DFT results

Task: estimate the GGA-PBEsol result for an oxygen substitutional on fluorine in PbPdF₆ in R-3 (1 in 24).
Answer: unit cell dimension a 5.353 Å, unit cell dimension c 14.96 Å, average nearest-neighbor distance at the doped site 1.861 Å and ΔV/V (per-atom volumes) -3.786 %

Task: estimate the HSE result for HgPt in P4/mmm.
Answer: N(E) within ~0.2 eV of EF 0.204 states/eV per atom and mean Fermi velocity ⟨vF⟩ 13.00 10⁵ m/s